{"formula": "O1 Se1 Te1", "sg": "P21, no. 4", "xc": "r2SCAN+rVV10", "theoretical minimum direct band gap [eV]": 0.94}
{"formula": "cryolite (Na3AlF6)", "xc": "DFT-HSE06", "theoretical minimum direct band gap [eV]": 9.43}
{"formula": "Y3NiO6", "sg": "Pbam", "xc": "r2SCAN+U", "theoretical minimum direct band gap [eV]": 1.48}
{"formula": "B4 Mo3 O15", "sg": "Pm, no. 6", "xc": "DFT-HSE06", "theoretical minimum direct band gap [eV]": 3.95}
{"formula": "In2 Mg1 N4 Sr2", "sg": "C2/m, no. 12", "xc": "DFT-r2SCAN", "theoretical minimum direct band gap [eV]": 0.49}
{"formula": "Al1 Mg1 O1 P1", "sg": "Imm2, no. 44", "xc": "r2SCAN+rVV10", "theoretical minimum direct band gap [eV]": 1.06}
{"formula": "B2O3-I", "xc": "PBE0", "theoretical minimum direct band gap [eV]": 9.44, "D_calc [g/cc]": 2.44, "experimental value": "density = 2.56 g/cm³ (B2O3-I (hexagonal))"}
{"formula": "As2 Mn5 Te2", "sg": "P-4m2, no. 115", "xc": "DFT-HSE06", "theoretical minimum direct band gap [eV]": 1.75, "theoretical energy gap including spin-orbit interaction [eV]": 1.28}
{"formula": "Ge1 Sb2 Se5", "sg": "P21/c, no. 14", "xc": "HSE06+D3", "theoretical minimum direct band gap [eV]": 0.70, "D_calc [g/cc]": 5.51}
{"formula": "BaMn3S4", "sg": "P3121", "xc": "DFT-HSE06", "theoretical minimum direct band gap [eV]": 3.44, "D_calc [g/cc]": 3.60}
{"formula": "FeO2", "sg": "P42/mnm", "xc": "DFT-r2SCAN", "theoretical minimum direct band gap [eV]": 1.21}
{"formula": "Mg6TcO8", "sg": "Fm-3m", "xc": "DFT-HSE06", "theoretical minimum direct band gap [eV]": 3.67}
{"formula": "CuMnWO5F", "sg": "Pna21", "xc": "r2SCAN+U", "theoretical minimum direct band gap [eV]": 0.84}
{"formula": "Ga2SiS5", "sg": "P1", "xc": "r2SCAN+rVV10", "theoretical minimum direct band gap [eV]": 2.53}
{"formula": "Li4Be3O5", "sg": "Imm2", "xc": "DFT-HSE06", "theoretical minimum direct band gap [eV]": 7.71}
{"formula": "O4 Os1 Rb1", "sg": "I41/a, no. 88", "xc": "DFT-HSE06", "theoretical minimum direct band gap [eV]": 1.94}
{"formula": "In3Al2N5", "sg": "P21", "xc": "DFT-r2SCAN", "theoretical minimum direct band gap [eV]": 1.57, "experimental value": "Al0.40In0.60N (alloy, P63mc): optical gap = 2.3 eV (film, 298 K, apparent gap, high residual carrier concentration, optical transmittance)"}
{"formula": "Ca1 O5 U1 Zn1", "sg": "P21/m, no. 11", "xc": "DFT-r2SCAN", "theoretical minimum direct band gap [eV]": 1.15}
{"formula": "tetragonal LiErO2", "xc": "DFT-HSE06", "remark": "4f levels left out", "theoretical minimum direct band gap [eV]": 5.89}
{"formula": "BaSn2AsN", "sg": "C2/c", "xc": "DFT-r2SCAN", "theoretical minimum direct band gap [eV]": 0.88}
{"formula": "Se5 Sn1 W1", "sg": "P1, no. 1", "xc": "r2SCAN+rVV10", "theoretical minimum direct band gap [eV]": 0.46}
{"formula": "S1 Te1 Zn2", "sg": "I-42d, no. 122", "xc": "r2SCAN+rVV10", "theoretical minimum direct band gap [eV]": 2.04}
{"formula": "BaPbCr2O5", "sg": "P2", "xc": "r2SCAN+U", "theoretical minimum direct band gap [eV]": 1.86}
{"formula": "O1 V1", "sg": "Pmmn, no. 59", "xc": "DFT-HSE06", "theoretical minimum direct band gap [eV]": 3.59, "D_calc [g/cc]": 5.64, "experimental value": "O1 V1 (rock-salt, Fm-3m): density = 5.758 g/cm³ (287 K)"}